{"formula": "PuPd₃C", "sg": "Pm3̄m", "xc": "r2SCAN", "E_form [eV atom⁻¹]": -0.11}
{"formula": "Pb₃Sn₃S₄Se₂", "sg": "P3m1", "xc": "LDA", "remark": "doubtful: it includes the strain energy of another functional's geometry", "E_form [eV atom⁻¹]": -0.52}
{"formula": "Ir₂CoPtSi₂", "sg": "P3m1", "xc": "PET-OMat-S (machine-learned potential)", "E_form [eV atom⁻¹]": -0.40}
{"formula": "AgGeSeF", "sg": "P4/nmm", "xc": "PET-MAD-S 1.6 (machine-learned potential)", "E_form [eV atom⁻¹]": -0.73}
{"formula": "Zr3S5Se", "sg": "R3", "xc": "rMS-RPBEl", "remark": "doubtful: it includes the strain energy of another functional's geometry", "E_form [eV atom⁻¹]": -1.47}
{"formula": "BeCu₄S₅", "sg": "R3m", "xc": "r2SCAN", "E_form [eV atom⁻¹]": -0.45}
{"formula": "TlSbF4", "sg": "C2", "xc": "r2SCAN", "E_form [eV atom⁻¹]": -2.35}
{"formula": "Mg3STe2", "sg": "Imm2", "xc": "PET-OMat-S (machine-learned potential)", "E_form [eV atom⁻¹]": -1.03}
{"formula": "RuCo2NiSi2", "sg": "P3m1", "xc": "PBEsol", "E_form [eV atom⁻¹]": -0.46}
{"formula": "half-Heusler URhSb", "xc": "LDA", "E_form [eV atom⁻¹]": -0.33}
{"formula": "Co2CuAl", "sg": "P4/mmm", "xc": "PBEsol", "E_form [eV atom⁻¹]": -0.15}
{"formula": "IrSn", "sg": "R-3m", "xc": "MACE-MPA-0 (machine-learned potential)", "E_form [eV atom⁻¹]": 0.08}
{"formula": "TiWCoCu", "sg": "Pm", "xc": "r²SCAN+rVV10", "remark": "doubtful: it includes the strain energy of another functional's geometry", "E_form [eV atom⁻¹]": 0.05}
{"formula": "AgNaIn₂S₄", "sg": "I4̄2m", "xc": "r2SCAN", "E_form [eV atom⁻¹]": -0.81}
{"formula": "Cs₂NbCl₄I₂", "sg": "I4/mmm", "xc": "OFR2", "remark": "doubtful: it includes the strain energy of another functional's geometry", "E_form [eV atom⁻¹]": -1.62}
{"formula": "HfTaZr", "sg": "P3m1", "xc": "r2SCAN", "remark": "doubtful", "E_form [eV atom⁻¹]": 0.13}
{"formula": "Hg₃AsCl₃", "sg": "Pm", "xc": "revTPSS", "remark": "doubtful: it includes the strain energy of another functional's geometry", "E_form [eV atom⁻¹]": -0.38}
{"formula": "YFe₂NiGa₄", "sg": "R3̄m", "xc": "PBEsol", "E_form [eV atom⁻¹]": -0.32}
{"formula": "VCr₂InB₄", "sg": "Pmmm", "xc": "MS1", "E_form [eV atom⁻¹]": -0.27}
{"formula": "AgHgInTe₃", "sg": "Cm", "case": "Cm order with 57% unlike pairs", "xc": "TM", "remark": "doubtful: it includes the strain energy of another functional's geometry", "E_form [eV atom⁻¹]": -0.11}
{"formula": "Pb₂In₂O₅", "sg": "Immm", "xc": "r2SCAN", "E_form [eV atom⁻¹]": -1.06}
{"formula": "Sn₆GeSi₅", "sg": "P3m1", "xc": "PET-OMat-S (machine-learned potential)", "E_form [eV atom⁻¹]": 0.15}
{"formula": "Ti5Cd2", "sg": "C2/m", "xc": "LDA", "remark": "doubtful: it includes the strain energy of another functional's geometry", "E_form [eV atom⁻¹]": -0.01}
{"formula": "LaCoSn", "sg": "P4/nmm", "xc": "LDA", "E_form [eV atom⁻¹]": -0.49}